## Ag12Al5In (space group P-62m)
GGA-PBEsol results
formation energy: -0.10 eV per atom

## kyanite (Al2SiO5) (space group P-1)
r²SCAN results
me*: 0.42 m_0

## Al3CoNi (space group P3m1)
HSE results
frequency of the lowest Γ-point optical mode (negative values denote imaginary frequencies): 217.0 cm-1

## PbZnS2 (space group P4/mmm)
MACE-MPA-0 (machine-learned potential) results
elastic stiffness constant C44: 21.98 GPa
Hill-averaged Poisson ratio: 0.310
longitudinal acoustic velocity (polycrystalline average): 3.902 km s⁻¹
transverse sound velocity vt of the polycrystalline aggregate: 2.048 km s⁻¹
θD from elastic constants: 242.4 K